Simulation summary

tetragonal scandium monotelluride (ScTe) (P4/nmm) / a calculation of the electrons' pair interaction (RPA screening on LDA's bands) / Coulomb parameter μ: 0.29
CaYIr4 (F-43m) / a calculation of the electrons' pair interaction (RPA screening on LDA's bands) / Coulomb parameter μ: 0.49
rhombohedral Zr7N6H2 (R-3m) / a calculation of the electrons' pair interaction (RPA screening on LDA's bands) / Coulomb parameter μ: 0.20
trigonal Zr3Sc2Te6 (P-31m) / a calculation of the electrons' pair interaction (RPA screening on LDA's bands) / Coulomb parameter μ: 0.31
Ba4PbBi5 (C2/m) / a calculation of the electrons' pair interaction (RPA screening on LDA's bands) / Coulomb parameter μ: 0.26
hexagonal Be3Pt2Sc (P6/mmm) / a calculation of the electrons' pair interaction (RPA screening on LDA's bands) / Coulomb parameter μ: 0.26
BaCa2 (Fd-3m) / a calculation of the electrons' pair interaction (RPA screening on LDA's bands) / Coulomb parameter μ: 0.28